Simulation summary

Cs<sub>2</sub>CAs<sub>2</sub> in C2/m; HSE06 hybrid DFT; average nearest-neighbor distance for cesium atoms: 3.363 Å
Ti<sub>3</sub>Ge in Cmcm; r2SCAN meta-GGA; reflectance (589 nm): 54.08 %; index of refraction at 589 nm: 3.207; k at 589 nm: 3.200; index of refraction at 193 nm: 1.847; k at 193 nm: 2.550